{"formula": "Nb₂Cr", "sg": "I4/mmm", "xc": "r²SCAN", "average Bader volume of Nb [Å^3]": 16.8, "average Bader volume of Cr [Å^3]": 14.1}
{"formula": "Sc₃HfCu₂", "sg": "P4mm", "xc": "r²SCAN", "DOS at E_F with SOC [per eV per atom]": 0.94, "cohesive energy with SOC [eV per atom]": 4.41}
{"formula": "Ba5RhBr5", "sg": "C2/m", "xc": "r²SCAN+rVV10 shifted to the HSE06 gap", "n(0)": 2.83, "ε_∞": 7.99, "refractive index n (λ = 589 nm)": 2.26, "Δn (long-wavelength limit)": 0.408, "Δn at 589 nm": 0.504, "absorption threshold for vertical transitions at α = 1 μm⁻¹ [eV]": 0.66}
{"formula": "PbFe2O(BO3)2", "sg": "R32", "xc": "r²SCAN+U", "absolute value of the spin moment μ_S at the Fe site (SOC included) [μB]": 3.68}
{"formula": "CaFe₂O₂(AsO₄)₂", "sg": "C2/m", "xc": "r²SCAN+U", "main component V_zz of the EFG tensor at As [×10²¹ V/m²]": -10.2, "asymmetry parameter η of the As EFG tensor": 0.48, "magnitude of C_Q(As) [MHz]": 76.9, "maximum arsenic nuclear quadrupole resonance (NQR) frequency [MHz]": 39.9}
{"formula": "magnesium indium oxide (MgIn₂O₄)", "sg": "Cm", "xc": "r²SCAN", "volume [Å³ per atom]": 13}
{"formula": "Ti₃Ru₄Al", "sg": "Pmmm", "xc": "r²SCAN", "mean Bader charge on titanium atoms [e]": 1.45, "mean Bader charge on ruthenium atoms [e]": -1.56, "mean Bader charge on aluminum atoms [e]": 1.89}
{"formula": "Zr₄CoSi", "sg": "P4/mcc", "xc": "r²SCAN", "ε″ (interband, 3 eV)": 15, "ε″ (interband, 5 eV)": 8.5}
{"formula": "Ba₂Ag₃AuZn₄", "sg": "P4̄m2", "xc": "r²SCAN", "ε″ (interband, 3 eV)": 4.9, "ε″ (interband, 5 eV)": 4.1}
{"formula": "Fe3O2F4", "sg": "P1", "xc": "r²SCAN+U", "occupation n_3d per Fe atom": 5.8, "Fe 3d-band center vs. VBM (occupied states) [eV]": -5.81, "occupation n_2p per O atom": 5.2, "O 2p-band center vs. VBM (occupied states) [eV]": -3.54, "occupation n_2p per F atom": 5.7, "F 2p-band center vs. VBM (occupied states) [eV]": -5.95}
{"formula": "Li₂CdSb", "sg": "Fm3̄m", "xc": "r²SCAN", "bulk modulus K [GPa]": 39}
{"formula": "LaAu₂In₄", "sg": "Pnma", "xc": "r²SCAN", "product of resistivity and electron mean free path along the least favourable axis [×10⁻¹⁶ Ω m²]": 45.5}